With HSE06, we obtain for a C–Mg defect pair (C_O–Mg_Al) in α-Al2O3 (most stable configuration of each charge state) (remark: the supercell may bias an open shell's anisotropy; not checked against measurements) a hydrostatic strain-induced shift in formation energy for charge state q = 0 at ΔV/V = -1.5% of 228 meV, a hydrostatic strain-induced shift in formation energy for charge state q = 0 at ΔV/V = +1.5% of -228 meV, a change in defect formation energy at +2% biaxial strain in the (001) plane for charge state 0 of -599 meV, a formation energy at -1% strain under [100] uniaxial stress relative to the unstrained crystal, charge state 0, energetically most favourable orientation of 71 meV and a formation energy at +1% strain under [100] uniaxial stress relative to the unstrained crystal, charge state 0, energetically most favourable orientation of -150 meV. With HISS, we obtain for a native O atom near the interface of Si4O5N2 on Si(001) (0.2 Å into the Si from interface 1, total charge +1, reaction: H in a bond of the channel → H on the interface's O) (remark: one path at one site in one model; an end point may not be fully relaxed; more than one step, with one saddle converged; not checked against measurements) a reverse energy barrier of 1.28 eV. Calculations on solid Li4Na4(OtBu)8 (crystal of discrete molecules, P21, 4 f.u. per primitive cell) with r2SCAN-D4//rev-vdW-DF2 (remark: the same calculation in rev-vdW-DF2 missed its lab check on differences between like compounds) yield a static energy of sublimation ΔE_sub, phonons and molecular vibrations excluded of 132.5 kJ/mol, a heat of sublimation at 298 K (approximated as static energy − 2RT) of 127.5 kJ/mol and a D4 dispersion correction to the static sublimation energy of 102.1 kJ/mol. Calculations on randomly placed Si atoms on Al sites in Al3Sc in Pm-3m (2.9 per 100 lattice sites, or 4% of the Al sites) with PBEsol yield a typical Si–Si NN distance of 5.17 angstrom, a typical separation of Si from its nearest Sc neighbour of 2.80 angstrom, a typical separation of Si from its nearest Al neighbour of 2.87 angstrom, a typical Sc–Sc NN distance of 4.06 angstrom, a typical separation of Sc from its nearest Al neighbour of 2.86 angstrom and a typical Al–Al NN distance of 2.86 angstrom. Calculations on Ni-terminated δ-Ni2Si(100) (axes b < a < c) precovered with 5.7 I per nm² with adsorbed atomic Cl (slab cell with a surface area of 1.05 nm²) with r2SCAN+rVV10//rev-vdW-DF2 (remark: the same calculation in rev-vdW-DF2 missed its lab check on clean surfaces) yield an Ead (negative = bound) of -3.45 eV and an adsorption energy difference from the bare surface (positive if weaker) of 0.24 eV. With r2SCAN, we obtain for an ordered alloy with W on 1 of 16 Ru sites in Ru in P6_3/mmc (Ru15W (P-6m2), uncharged cell, stretched in the [0001] direction with all other strains free to relax) a lateral strain ε_lat parallel to [2-1-10] at 14.1% axial extension of -2.6 %, a lateral strain ε_lat parallel to [2-1-10] at 14.4% axial extension of -2.6 % and a lateral strain ε_lat parallel to [2-1-10] at 15% axial extension of -2.8 %. Calculations on H_i near SiO2/4H-SiC on the polar (0001) and (0001̄) faces (model 3) (2.4 Å into a-SiO2 from interface 2 (C-face 4H-SiC(000-1)/SiO2), coordinated by 1 O in charge state +1, by 1 O in charge state -1) with r2SCAN (remark: one site in one model; includes a wider rearrangement of the stack; its rebonding leaves an atom further out short of a bond; involves a charge that breaks a bond of the interface's own; the H stays a proton, with its electrons on the stack's own atoms; its depth differs with its charge; the same calculation in HSE06 missed its lab check) yield a Fermi level above the 4H-SiC VBM at which charge states +1 and 0 have equal formation energy of 0.36 eV. Calculations on CpH adsorbed on Al/Cu-terminated η2-CuAl(001) (axes b < c < a) with RPBE//rev-vdW-DF2 (remark: the same calculation in rev-vdW-DF2 missed its lab check) yield an Ead (negative = bound) of -0.63 eV and a formation energy ΔEf with respect to gaseous CH4 and H2 of 5.87 eV.